| Formula | Case | Theory | Remark | Initial-state O 1s core-level binding energy shift relative to the O average in the defect-free film [eV] | Initial-state O 1s core-level binding energy shift relative to the same atom in the defect-free structure [eV] |
|---|---|---|---|---|---|
| amorphous-phase InGaZnO₄ | O atom (bonded to 1 Ga and 2 Zn; 3.30 Å from the defect) at interstitial H (charge -1; as H on metal; nearest metals Zn at 1.6 Å, In at 2.1 Å, Zn at 2.8 Å, In at 3.0 Å and Ga at 3.3 Å) | r2SCAN | not checked against measurements; a learned potential made the glass; usually not the lowest form at this charge; without the cell's charged background, about 0.2 eV higher per unit of positive charge; with the core hole its sign may differ | 0.23 | 0.22 |